First-principles data

* cubic yttria (Ia-3), (F(O) + Zr(Y)) complex, charge -1, spin 1/2, on the Y site with 6 O at a mean 2.28 Å, about C1 symmetry, nucleus: Y with 5 O at 2.22 to 2.35 Å and 1 F at 2.31 Å, with the most spin: PBEsol on HSE06 geometries (remark: hardly checked against measurements for such a metal; the orbital term is left out, and may be large; the isotropic part lacks core polarization) isotropic part of the ⁸⁹Y hyperfine tensor -54.7 MHz, ⁸⁹Y uniaxial hyperfine constant (A∥ − a_iso)/2 -2.77 MHz